[transition-state theory on rev-vdW-DF2//r2SCAN+rVV10] amorphous SiO2 with 4.1 OH per 100 Å² of surface, reaction O-H* + HfCl4 → O-HfCl3* + HCl at a full inhibitor layer of dichlorodimethylsilane (bound by SiMe2Cl2 + H* → SiC2H6Cl* + HCl; 2.8 per nm²), less one molecule per cell,, 1.45 nm² supercell, gas pressure 10 Pa (remark: not checked against measurements; one patch of a glass that a learned potential made; the slab has a lower form; with estimated vibrations): Arrhenius E_a of the reaction from the adsorbed state at 250 °C = 0.64 eV, log10 of the first-order rate constant for reaction of the adsorbed species, in s⁻¹, at 250 °C = 6.9, lg(k_rev/s⁻¹), T = 250 °C = 11.9, decadic logarithm of the reaction probability per incident molecule at 250 °C = -4.3
[transition-state theory on rev-vdW-DF2//r2SCAN+rVV10] a-Si3N4 with 4.3 NH2/nm² and 4.3 NH/nm², reaction N-H* + WF6 → N-WF5* + HF at a full inhibitor layer of acetic acid (bound by AcOH + NH2* → C2H3O2* + NH3; 4.3 per nm²), less one molecule per cell,, 1.16 nm² supercell, gas pressure 10 Pa (remark: not checked against measurements; its edge-sharing tetrahedra may be unusually reactive; one patch of a glass that a learned potential made; the slab has a lower form; with estimated vibrations): Arrhenius E_a of the reaction from the adsorbed state at 400 °C = 1.17 eV, log10 of the first-order rate constant for reaction of the adsorbed species, in s⁻¹, at 400 °C = 4.5, lg(k_rev/s⁻¹), T = 400 °C = 2.0, k_B T² d ln k_des/dT for the gaseous product at 400 °C = 0.52 eV, log10 of the rate coefficient for desorption of the gaseous product in s⁻¹ at 400 °C = 11.4, decadic logarithm of the reaction probability per incident molecule at 400 °C = -9.4